DFT results

As measured, NaSbO3 (R-3) has a band gap of 3.6 eV (ilmenite). According to DD-r2SCANH with spin-orbit coupling, ilmenite sodium antimonate (space group No. 148) has a calculated energy gap of 6.49 eV.

At the HSE level, monoclinic Cd1 Cu1 I6 Rb1 (space group No. 3) shows a calculated energy gap of 1.73 eV.